According to r2SCAN, tetragonal La5PSe4 [I4/mmm] has a length of lattice vector a of 4.310 Å and a unit-cell parameter c of 30.51 Å.

According to r2SCAN, trigonal AlIn2ScN4 [P3m1] has a length of lattice vector a of 3.437 Å and a unit-cell parameter c of 10.96 Å.

According to PBEsol, Ta_Sn in tetragonal tin disulfide (SnS2) [I41/amd] (substituted fraction x = 1/8) has a length of lattice vector a of 7.306 Å, a unit-cell parameter c of 10.36 Å, a mean distance between the dopant and its 6 nearest neighbours of 2.462 Å and a per-atom volume change ΔV/V0 of -0.567 %.

At the r2SCAN level, Hg_Al in cubic AlCu4 [P213] (substituted fraction x = 1/8) shows a length of lattice vector a of 6.285 Å, a mean distance between the dopant and its 12 nearest neighbours of 2.641 Å and a per-atom volume change ΔV/V0 of 1.856 %.

According to r2SCAN, trigonal Al3MoW2N6 [P3m1] has a length of lattice vector a of 3.012 Å and a unit-cell parameter c of 17.00 Å.

According to r2SCAN, Bi substituting for V in CaV2O6 [C2/m] (1 in 6) has a length of lattice vector a of 10.17 Å, a b lattice parameter of 3.706 Å, a unit-cell parameter c of 7.160 Å, a mean distance between the dopant and its 5 nearest neighbours of 2.052 Å and a per-atom volume change ΔV/V0 of 2.212 %.

At the r2SCAN level, Zn_Ge in orthorhombic V5B2Ge [Fmmm] (substituted fraction x = 1/4) shows a length of lattice vector a of 8.186 Å, a b lattice parameter of 8.187 Å, a unit-cell parameter c of 10.83 Å, a mean distance between the dopant and its 10 nearest neighbours of 2.536 Å and a per-atom volume change ΔV/V0 of 0.163 %.

According to r2SCAN, orthorhombic NiV5 [Cmmm] has a length of lattice vector a of 4.237 Å, a b lattice parameter of 12.09 Å, a unit-cell parameter c of 2.983 Å, a density of 6.812 g/cc, a mean nearest-neighbor separation of 2.498 Å and a mean bond length at the V site for 8-fold coordination of 2.547 Å.

At the r2SCAN level, orthorhombic Ga4NiCa [Pmma] shows a length of lattice vector a of 7.569 Å, a b lattice parameter of 3.963 Å and a unit-cell parameter c of 6.895 Å.

According to r2SCAN, P_C in orthorhombic aluminum tetraoxycarbide (Al4CO4) [Cmc21] (substituted fraction x = 1/6) has a length of lattice vector a of 5.809 Å, a b lattice parameter of 8.596 Å, a unit-cell parameter c of 9.234 Å, a mean distance between the dopant and its 4 nearest neighbours of 2.265 Å and a per-atom volume change ΔV/V0 of 3.479 %.

According to HSE06, Mo_Ge in post-perovskite magnesium metagermanate [Cmcm] (substituted fraction x = 1/6) has a length of lattice vector a of 2.847 Å, a b lattice parameter of 9.368 Å, a unit-cell parameter c of 6.998 Å, a mean distance between the dopant and its 6 nearest neighbours of 2.009 Å and a per-atom volume change ΔV/V0 of 2.901 %.

According to r2SCAN, a vanadium-on-Nb substitution (site 3 of 3) in monoclinic Nb3HfCN2 [C2] (substituted fraction x = 1/15) has a length of lattice vector a of 6.293 Å, a b lattice parameter of 8.762 Å, a unit-cell parameter c of 4.432 Å, a mean distance between the dopant and its 4 nearest neighbours of 2.132 Å and a per-atom volume change ΔV/V0 of -0.875 %.

At the r2SCAN+rVV10 level, Re_Sb (next to 6 Se) in rhombohedral Sb2Se2Te [R3m] (substituted fraction x = 1/14) shows a length of lattice vector a of 4.100 Å, a unit-cell parameter c of 29.30 Å, a mean distance between the dopant and its 6 nearest neighbours of 2.565 Å and a per-atom volume change ΔV/V0 of -1.752 %.

At the r2SCAN level, Pb_Sn (7-fold site) in rhombohedral Sn4Pt3 [R-3m] (25% Pb substitution) shows a length of lattice vector a of 4.316 Å, a unit-cell parameter c of 28.54 Å, a mean distance between the dopant and its 7 nearest neighbours of 2.945 Å and a per-atom volume change ΔV/V0 of 3.151 %.

At the r2SCAN level, Zn_Ag in monoclinic V2AgNaO4F4 [P2/c] (substituted fraction x = 1/4) shows a length of lattice vector a of 9.987 Å, a b lattice parameter of 5.859 Å, a unit-cell parameter c of 4.949 Å, a mean distance between the dopant and its 6 nearest neighbours of 2.215 Å and a per-atom volume change ΔV/V0 of -2.108 %.

At the r2SCAN level, Tl_Al in hexagonal AlMgB4 [P6/mmm] (substituted fraction x = 1/4) shows a length of lattice vector a of 3.078 Å, a unit-cell parameter c of 6.890 Å, a mean distance between the dopant and its 12 nearest neighbours of 2.488 Å and a per-atom volume change ΔV/V0 of 6.166 %.

According to r2SCAN, Rh_Co in D019 Co3Mo (substituted fraction x = 1/18) has a length of lattice vector a of 5.078 Å, a unit-cell parameter c of 4.133 Å, a mean distance between the dopant and its 12 nearest neighbours of 2.569 Å and a per-atom volume change ΔV/V0 of 1.670 %.

According to r2SCAN, Be substituting for Al in Ga3AlBAs5 [Imm2] (1 in 5) has a length of lattice vector a of 3.848 Å, a b lattice parameter of 3.849 Å, a unit-cell parameter c of 27.82 Å, a mean distance between the dopant and its 4 nearest neighbours of 2.260 Å and a per-atom volume change ΔV/V0 of -1.267 %.

At the r2SCAN level, Ba_Cs in orthorhombic CsTe [Pbam] (12.5% Ba substitution) shows a length of lattice vector a of 6.245 Å, a b lattice parameter of 11.72 Å, a unit-cell parameter c of 4.936 Å, a mean distance between the dopant and its 11 nearest neighbours of 3.953 Å and a per-atom volume change ΔV/V0 of -1.942 %.

At the r2SCAN level, orthorhombic Ti5Ge [Cmmm] shows a length of lattice vector a of 3.941 Å, a b lattice parameter of 13.02 Å, a unit-cell parameter c of 3.845 Å, a density of 5.252 g/cc, a mean nearest-neighbor separation of 2.754 Å and a minimum nearest-neighbour distance of 2.753 Å.

At the HSE06 level, monoclinic SnSr2S3 [C2/c] shows a length of lattice vector a of 13.39 Å, a b lattice parameter of 6.035 Å, a unit-cell parameter c of 8.454 Å, a density of 3.998 g/cc, a mean nearest-neighbor separation of 2.859 Å and a β (conventional cell) of 108.4 degrees.

At the PBEsol level, Sn substituting for Al in CoPtNi2Al4 [I4/mmm] (1 in 16) shows a length of lattice vector a of 5.917 Å, a unit-cell parameter c of 5.772 Å, a mean distance between the dopant and its 8 nearest neighbours of 2.605 Å and a per-atom volume change ΔV/V0 of 1.886 %.

At the r2SCAN level, C_N (next to 3 Ta and 3 Ti) in trigonal W2TaTi2N5 [P3m1] (substituted fraction x = 1/20) shows a length of lattice vector a of 2.897 Å, a unit-cell parameter c of 13.97 Å, a mean distance between the dopant and its 6 nearest neighbours of 2.177 Å and a per-atom volume change ΔV/V0 of 0.354 %.

At the r2SCAN level, tetragonal Al5CoNb [P4/mmm] shows a length of lattice vector a of 4.036 Å and a unit-cell parameter c of 6.528 Å.